non-crystalline InGaZnO$_{4}$ formed by cooling at 270 kelvin per picosecond, O atom (bonded to 2 In, 1 Ga and 1 Zn; 3.20 Å from the defect) at interstitial H (charge -1; as a hydroxyl; nearest metals Zn at 2.5 Å, In at 2.7 Å, Ga at 2.9 Å, In at 3.0 Å and In at 3.0 Å); LAK on r2SCAN geometries (remark: such values missed their lab check; a learned potential made the glass; it may ionize in a larger cell; metals trap two of the electrons, and in HSE06 such forms are almost never as stable as charge +1); quadrupole coupling C_Q of ¹⁷O: -1.73 MHz